When Ti4NbN4 (100) in I4/m (6.7 Å thick film) is calculated with PBEsol, the surface energy γ is 2.54 J m⁻².
When O substituting for F (6-fold site) in CsNa2F3 in Immm (1 in 15) is calculated with PBEsol, the a-axis lattice constant is 3.872 Å, the b-axis length is 4.564 Å, the cell length c is 11.78 Å, the mean distance between the dopant and its 2 nearest neighbours is 2.319 Å and the relative variation of the volume per atom is 0.383 %.
When a (101) film of TiHg (roughly 14 Å in thickness, outermost Hg sites occupied by Ag) is calculated with r2SCAN, the density of states within about 0.2 eV of the Fermi energy is 0.734 states/eV per atom, the spin polarization near the Fermi level is 14.20 % and the maximum site-projected spin moment is 1.266 μB.
We ran r2SCAN on Sb substituting for Cr in Nb6MoCr in I4/mmm (1 in 4) and found that its density of states within about 0.4 eV of the Fermi energy is 1.015 states/eV per atom.
We ran r²SCAN+SOC on Sn substituting for Sb in MgCuSb in Cmc21 (1 in 8) and found that its density of states within about 0.4 eV of the Fermi energy is 0.123 states/eV per atom.
We ran r²SCAN+rVV10 on a neutral Ga monovacancy in Sc4NiCu2Ga in R-3m (supercell of 32 atoms) and found that its density of states within about 0.4 eV of the Fermi energy is 0.652 states/eV per atom.
When a neutral Pd-on-Mg antisite in MgTi2Pd4Zn in R-3m (32-atom cell) is calculated with HISS, the density of states within about 0.4 eV of the Fermi energy is 0.577 states/eV per atom.
When a neutral O vacancy (site 1 of 3) in BaMnO3 in R3m (30-atom cell) is calculated with HSE06, the calculated largest energy gap near the Fermi level is 2.835 eV, the calculated HOMO-LUMO gap is 2.835 eV, the net spin magnetisation per cell is 6 μB and the maximum site-projected spin moment is 3.258 μB.